Y$_3$ZrBi$_5$ (#193) by r²SCAN+rVV10 -> imaginary part of the dielectric constant due to interband transitions at 0.5 eV 18, imaginary part of the dielectric constant due to interband transitions at 0.75 eV 34, imaginary part of the dielectric constant due to interband transitions at 1 eV 30, imaginary part of the dielectric constant due to interband transitions at 1.25 eV 26, imaginary part of the dielectric constant due to interband transitions at 1.5 eV 28, imaginary part of the dielectric constant due to interband transitions at 2 eV 27
CoNi$_2$Rh (#119) by r²SCAN -> imaginary part of the dielectric constant due to interband transitions at 3 eV 15, imaginary part of the dielectric constant due to interband transitions at 5 eV 5.3
Au$_{10}$Al$_2$Bi (#69) by r²SCAN -> imaginary part of the dielectric constant due to interband transitions at 3 eV 8.5, imaginary part of the dielectric constant due to interband transitions at 5 eV 5.0
BaPdPtIn$_2$ (#129) by r²SCAN -> imaginary part of the dielectric constant due to interband transitions at 3 eV 7.6, imaginary part of the dielectric constant due to interband transitions at 5 eV 4.4